ordered Cs0.5Rb1.5CuP [No. 6], Ba substitutional on Cs, 1 in 4 by r2SCAN+D3(BJ) (remark: doubtful: it includes the strain energy of another functional's geometry) → substitution energy 0.1 eV
PdCoFe2 [No. 123] by PBEsol → density of states within about 0.4 eV of the Fermi level 0.838 states/eV per atom, spin polarisation near the Fermi level -61.32 %, shear modulus (Hill average) 87.25 GPa, Young's modulus (Hill average) 228.8 GPa, elastic constant C11 305.1 GPa, elastic constant C12 111.2 GPa
Sr2Pt3AgSn4 [P-4m2], Ni substituting for Pt (4-fold site), 1 in 12 by r2SCAN+rVV10 → density of states within about 0.4 eV of the Fermi level 0.436 states/eV per atom
Pd6Ca2As3 [No. 189] by SevenNet-0 (machine-learned potential) → volume 19 Å³/atom